Computed values

- (101) face of α-cristobalite (SiO2) bearing 4.9 single silanols (≡Si–OH) per square nanometre, reaction O-Si(SiCl3)(OH)2* + H2O → O-Si(OH)3* + SiHCl3 (co-reactant's ligand exchange; following O-H* + Si2Cl6 → O-Si(SiCl3)Cl2* + HCl and then O-Si(SiCl3)Cl2* + H2O → O-Si(SiCl3)Cl(OH)* + HCl and then O-Si(SiCl3)Cl(OH)* + H2O → O-Si(SiCl3)(OH)2* + HCl; the grafted Si is bonded to one O of the surface; SiCl3 = trichlorosilyl), slab area 1.63 nm² per cell: r2SCAN+rVV10 d_Si–O (newly formed bond, final state) 1.61 angstrom